DFT results

compound; space group; system; theory; remark; specific surface energy [J/m2]
CaNbO3; Pnma; (001) surface; r²SCAN; -; 1.38
tetragonal La-Ni-In compound LaNi2In2; P4/nmm; (113)-oriented surface, no spin; r²SCAN; -; 1.08
tetragonal Ca-Mg-Au compound CaMg4Au2; P4_2/mnm; (701)-oriented surface; r²SCAN; -; 0.87
orthorhombic TeF6; -; (110)-oriented surface; r²SCAN+rVV10; -; 0.13
monoclinic lanthanum yttrium scandium oxide LaY3Sc4O12; Pm; (100)-oriented surface; r²SCAN; -; 1.48
monoclinic CdSbSe2Cl; C2/m; (20-1)-oriented surface; r²SCAN+rVV10; perhaps lowered by a distortion; 0.36
orthorhombic AlSiCN; Pmn2_1; (120)-oriented surface; r²SCAN+rVV10; -; 2.81
beta-Ti4Bi2O11; -; (110)-oriented surface; r²SCAN; -; 0.65
cubic SrN2O6; Pa-3; (221)-oriented surface; r²SCAN; -; 0.33
tetragonal yttrium gallium oxide Y4Ga2O; I4/mmm; (001)-oriented surface; r²SCAN; -; 0.92
tetragonal Ca-Zn compound CaZn11; I4_1/amd; (310)-oriented surface; r²SCAN; -; 1.09
Sr5Bi2O2; Ima2; (010) surface; r²SCAN; -; 0.62